First-principles data

Formula  Space group  Case  Functional  Remark  Result
beta-Si3N4  P63/m  interstitial H next to interstitial H, net spin 1 μB at charge -1 and 0 μB at charge -2, in a metastable form at charge -1  hybrid DFT (HSE06)  one charge is never the lowest (negative U); the pair isn't bound at some charges; such energies were too low in their lab check  Eem^vert (e⁻ capture, initial q = -1) 1.64 eV; vertical electron photoionization energy of the defect in charge state -2 4.23 eV; classical (Franck-Condon) emission energy for radiative hole capture at charge -2 1.54 eV; Franck-Condon photoionization energy for hole release from charge -1 4.12 eV
α-quartz silica  -  Al_Si–H_i, spin magnetic moments of 1 and 0 μB in charge states +1 and 0, respectively  DD-r2SCAN  such values missed their lab check  Eem^vert (e⁻ capture, initial q = +1) 6.95 eV; vertical electron photoionization energy of the defect in charge state 0 10.24 eV; classical (Franck-Condon) emission energy for radiative hole capture at charge 0 0.35 eV; Franck-Condon photoionization energy for hole release from charge +1 3.63 eV
monoclinic zirconia  -  point defect Pt_Zr, net magnetization 1 μB (q = -3), 0 μB (q = -4), metastable geometry for q = -4  hybrid DFT (HSE06)  one charge is never the lowest (negative U); it has rearranged away from the named sites; the host also self-traps holes; such energies were too low in their lab check  classical (Franck-Condon) emission energy for radiative hole capture at charge -4 3.09 eV
monoclinic hafnium oxide  -  Nb_Hf–Si_Hf, net magnetization 2 μB (q = -1), 1 μB (q = -2), metastable geometry for q = -2  HISS  the host also self-traps holes; such values missed their lab check  classical (Franck-Condon) emission energy for radiative hole capture at charge -2 5.28 eV
α-alumina  -  point defect Fe_i, spin magnetic moments of 1 and 0 μB in charge states +3 and +2, respectively  hybrid DFT (HSE06)  the spin is unsure; such energies were too low in their lab check  Eem^vert (e⁻ capture, initial q = +3) 5.00 eV; vertical electron photoionization energy of the defect in charge state +2 7.31 eV; classical (Franck-Condon) emission energy for radiative hole capture at charge +2 0.80 eV; Franck-Condon photoionization energy for hole release from charge +3 3.11 eV
anatase TiO2  I41/amd  Ni on Ti's site, net spin 0 μB at charge 0 and 1 μB at charge -1  DD-r2SCAN  the same atoms are lower as another defect; such values missed their lab check  Eem^vert (e⁻ capture, initial q = 0) 1.76 eV; vertical electron photoionization energy of the defect in charge state -1 3.66 eV
gallium nitride  -  B_Ga–Ca_Ga, spin magnetic moments of 1 and 0 μB in charge states 0 and -1, respectively  DFT (r2SCAN)  such energies were too low in their lab check  Eem^vert (e⁻ capture, initial q = 0) 1.16 eV; Franck-Condon photoionization energy for hole release from charge 0 1.20 eV
carbon  No. 227  Sn_C–V_C, spin magnetic moments of 1 and 0 μB in charge states -1 and -2, respectively  HISS  such values missed their lab check  Eem^vert (e⁻ capture, initial q = -1) 2.67 eV; vertical electron photoionization energy of the defect in charge state -2 2.75 eV; classical (Franck-Condon) emission energy for radiative hole capture at charge -2 3.27 eV; Franck-Condon photoionization energy for hole release from charge -1 3.35 eV
hexagonal La2O3  P-3m1  C on La's site, net spin 1 μB at charge +2 and 0 μB at charge +1  DD-r2SCAN  the same atoms are lower as another defect; such values missed their lab check  Eem^vert (e⁻ capture, initial q = +2) 3.46 eV
4H-silicon carbide  -  point defect Ru_Si, Si_h site, net magnetic moment 1 μB when the charge is +1 and 0 μB when it is 0  DFT (r2SCAN)  such energies were too low in their lab check  Eem^vert (e⁻ capture, initial q = +1) 1.92 eV; vertical electron photoionization energy of the defect in charge state 0 2.37 eV; classical (Franck-Condon) emission energy for radiative hole capture at charge 0 0.24 eV; Franck-Condon photoionization energy for hole release from charge +1 0.69 eV
diamond cubic Si  Fd-3m  Al on Si's site next to S on Si's site, net spin 0 μB at charge +1 and 1 μB at charge 0  hybrid DFT (HSE06)  such energies were too low in their lab check  Eem^vert (e⁻ capture, initial q = +1) 0.17 eV; vertical electron photoionization energy of the defect in charge state 0 0.50 eV; classical (Franck-Condon) emission energy for radiative hole capture at charge 0 0.64 eV; Franck-Condon photoionization energy for hole release from charge +1 0.96 eV
aluminum nitride  -  point defect Ag_Al, spin magnetic moments of 3 and 2 μB in charge states +1 and 0, respectively  HISS  such values missed their lab check  Eem^vert (e⁻ capture, initial q = +1) 4.65 eV; vertical electron photoionization energy of the defect in charge state 0 5.73 eV; classical (Franck-Condon) emission energy for radiative hole capture at charge 0 0.89 eV; Franck-Condon photoionization energy for hole release from charge +1 1.97 eV
zinc-blende InP  F-43m  In on P's site, net spin 3 μB at charge +1 and 2 μB at charge 0  hybrid DFT (HSE06)  such energies were too low in their lab check  Eem^vert (e⁻ capture, initial q = +1) 0.39 eV; vertical electron photoionization energy of the defect in charge state 0 0.92 eV; classical (Franck-Condon) emission energy for radiative hole capture at charge 0 0.43 eV; Franck-Condon photoionization energy for hole release from charge +1 0.96 eV
zircon-type hafnium silicate  -  point defect Bi_Hf, spin magnetic moments of 0 and 1 μB in charge states +1 and 0, respectively  DD-r2SCAN  such values missed their lab check  Eem^vert (e⁻ capture, initial q = +1) 4.83 eV; vertical electron photoionization energy of the defect in charge state 0 7.12 eV; classical (Franck-Condon) emission energy for radiative hole capture at charge 0 1.47 eV; Franck-Condon photoionization energy for hole release from charge +1 3.75 eV
HZO  No. 7  V_O–H_i, 1Hf+2Zr-coordinated O site (mean 2.11 Å), net spin polarization 0 μB in the -1 charge state and 1 μB in the -2 charge state, -1 state taken in its metastable configuration  DFT (r2SCAN)  the host also self-traps holes; such energies were too low in their lab check  classical (Franck-Condon) emission energy for radiative hole capture at charge -2 3.31 eV